DFT results

Calculations on K4Na3AgCl8 (R-3m, no. 166) with r2SCAN+rVV10 yield a mean electron effective mass of 0.45 electron masses.